Computed values

Task: estimate the HSE result for an adatom of Mo on free-standing monolayer 2H-MoS2.
Answer: most stable charge with Fermi level in mid gap 1 e, highest stable charge 1 e and lowest stable charge 0.00 e

Task: estimate the rev-vdW-DF2 result for B interstitial within a freestanding 2H-WSe$_{2}$ monolayer.
Answer: most stable charge with Fermi level in mid gap 0.00 e

Q: What does HSE give for tantalum atom replacing tungsten in a free-standing 2H-WS$_{2}$ monolayer?
A: The most stable charge with Fermi level in mid gap is -1 e, the highest stable charge is 0.00 e and the lowest stable charge is -1 e.